DFT results

YS<sub>2</sub>F (Cmmm, #65) / r2SCAN+rVV10 / magnetization M: 0.00 μB/atom
Bi2MgTeO6 (R-3) / r2SCAN / magnetization M: 0.00 μB/atom
KNaV<sub>2</sub>O<sub>6</sub> (R-3, #148) / r2SCAN / magnetization M: 0.00 μB/atom
InGe<sub>2</sub>Br<sub>4</sub>F<sub>3</sub> (P-6m2, #187) / rev-vdW-DF2 / magnetization M: 0.00 μB/atom
Li2Hg2GeTe5 (P1) / r2SCAN / magnetization M: 0.00 μB/atom
CaTiOF<sub>4</sub> (Pc, #7) / r2SCAN / magnetization M: 0.00 μB/atom
BiGaO<sub>3</sub> (R3c, #161) / HSE06 / magnetization M: 0.00 μB/atom
KNaSb2S4 (P-1) / r2SCAN+rVV10 / magnetization M: 0.00 μB/atom
Cs<sub>4</sub>PbSF<sub>4</sub> (Cm, #8) / r2SCAN / magnetization M: 0.00 μB/atom
ScWC2 (P63/mmc) / PBEsol / magnetization M: 0.00 μB/atom
LaYBi<sub>2</sub> (R-3m, #166) / r2SCAN+rVV10 / magnetization M: 0.00 μB/atom
Hf<sub>2</sub>Zr<sub>3</sub>Ir<sub>3</sub>N (Cmcm, #63) / r2SCAN / magnetization M: 0.00 μB/atom
HgZnCr2O8 (C2/m) / r2SCAN+rVV10 / magnetization M: 0.00 μB/atom
SrZnPF (P4/nmm, #129) / r2SCAN / magnetization M: 0.00 μB/atom
CaRh<sub>6</sub>Si<sub>4</sub> (P-6m2, #187) / r2SCAN / magnetization M: 0.00 μB/atom
Pb<sub>3</sub>TiO<sub>6</sub> (Pm, #6) / r2SCAN / magnetization M: 0.00 μB/atom
Rb<sub>2</sub>(BF<sub>4</sub>)(HF<sub>2</sub>) (R3m, #160) / r2SCAN+rVV10 / magnetization M: 0.00 μB/atom
NaPtB (Pbam, #55) / PBEsol / magnetization M: 0.00 μB/atom
MgNb<sub>2</sub>O<sub>3</sub>N<sub>2</sub> (Cmcm, #63) / r2SCAN / magnetization M: 0.00 μB/atom
Y<sub>2</sub>TeI<sub>2</sub> (P-3m1, #164) / r2SCAN+rVV10 / magnetization M: 0.00 μB/atom
ScRu<sub>2</sub>Sb (Fm-3m, #225) / r2SCAN / magnetization M: 0.00 μB/atom
RbBeB<sub>3</sub>N<sub>4</sub> (Pmm2, #25) / r2SCAN / magnetization M: 0.00 μB/atom
InOI (Pmmn, #59) / r2SCAN+rVV10 / magnetization M: 0.00 μB/atom
Tl<sub>3</sub>SeCl (P3m1, #156) / r2SCAN+rVV10 / magnetization M: 0.00 μB/atom
TaSi<sub>2</sub> (I4/mmm, #139) / r2SCAN / magnetization M: 0.00 μB/atom
La<sub>4</sub>Ge<sub>3</sub> (I-43d, #220) / r2SCAN+rVV10 / magnetization M: 0.00 μB/atom
LuZrPd<sub>2</sub> (Fm-3m, #225) / r2SCAN / magnetization M: 0.00 μB/atom
MgGa2Ge2O8 (Cmce) / HSE06 / magnetization M: 0.00 μB/atom
huntite-type LuAl<sub>3</sub>(BO<sub>3</sub>)<sub>4</sub> / r2SCAN / magnetization M: 0.00 μB/atom
K<sub>2</sub>LiTlF<sub>6</sub> (Fm-3m, #225) / r2SCAN / magnetization M: 0.00 μB/atom
CsAg<sub>3</sub>Re<sub>4</sub>O<sub>16</sub> (C2, #5) / r2SCAN / magnetization M: 0.00 μB/atom
SrS<sub>3</sub> (P-42<sub>1</sub>m, #113) / r2SCAN+rVV10 / magnetization M: 0.00 μB/atom